Nb2B3 (Cmcm), Zr substituting for Nb (7-fold site), 25% Zr
functional: HSE06
density of states N(E) averaged over approximately EF ± 0.4 eV: 0.224 states/eV per atom

La2Pd2SiGe3 (#38)
functional: PET-OMat-S (machine-learned potential)
GH: 35.48 GPa
isotropic Young's modulus in the Voigt–Reuss–Hill (VRH) scheme: 93.89 GPa
highest Gamma-point phonon wavenumber of the calculated cell: 329.5 1/cm
mixing energy relative to LaPdGe2 and LaPdSi2 in the Cmcm structure: 14.08 meV/atom
Poisson's ratio (Hill): 0.323
polycrystalline longitudinal sound velocity: 4.327 km/s

InGa2AlSb4 (Amm2), neutral Sb vacancy (next to 1 Al, 2 Ga and 1 In), 32-atom cell, from the pure elements
functional: r2SCAN+SOC
remark: doubtful: it includes the strain energy of another functional's geometry
ΔEf: 2.73 eV

Ba2GaSnAs(100) (#11), 7.5 Å film
functional: SevenNet-0 (machine-learned potential)
surface formation energy: 0.22 J/m²

CsPbCl2Br(100) (#127), 7.7 Å film
functional: PBEsol
ionization potential (IP): 5.96 eV

SrMgAg(100) (#129), 11.3 Å film
functional: r²SCAN
computed electronic band gap: 0.00 eV

BaTiAs2O8 (#147), neutral Ti-on-As antisite, 36-atom cell, from the pure elements
functional: OFR2
remark: doubtful: it includes the strain energy of another functional's geometry
ΔEf: -3.31 eV

CrTiZrN3 (#107)
functional: HSE06
density of states N(E) averaged over approximately EF ± 0.2 eV: 0.262 states/eV per atom
near-EF spin polarization: -9.56 %
largest atomic spin magnetic moment: 2.811 μ_B

Ta2MoZnGa (Pmc21)
functional: PBEsol
enthalpy of formation: -0.10 eV atom⁻¹

SrNi4Sn2(101) (#140), 5.5 Å film
functional: PBEsol
density of states N(E) averaged over approximately EF ± 0.2 eV: 0.843 states/eV per atom

Ba4PbAt4, (001) film, about 11 Å thick (on the ordered crystal's own axes), with Br for the outermost At
functional: r²SCAN
ionization potential (IP): 2.83 eV

MgPt2Ni (I4/mmm)
functional: PBEsol
computed electronic band gap: 0.00 eV

TiW2Mn(110) (#216), 8.6 Å film
functional: PBEsol
mean nearest-neighbour (NN) spacing: 2.565 angstrom
slab thickness between the outermost nuclei: 6.597 angstrom
minimum atomic pair distance r_min: 2.505 angstrom

Ga4AlBP6 (#156), neutral Al-on-B antisite, 48-atom cell, from the pure elements
functional: PBEsol+D3
remark: doubtful: it includes the strain energy of another functional's geometry
ΔEf: -2.10 eV

Mo2Pd10Cu3Ag (#38)
functional: r²SCAN
density of states N(E) averaged over approximately EF ± 0.4 eV: 0.715 states/eV per atom
mixing energy relative to MoPd5Ag2 and MoPd5Cu2 in the I4/mmm structure: 17.42 meV/atom

Si2Se (Cmcm), sheet, 3 layers
functional: HSE06
computed electronic band gap: 0.60 eV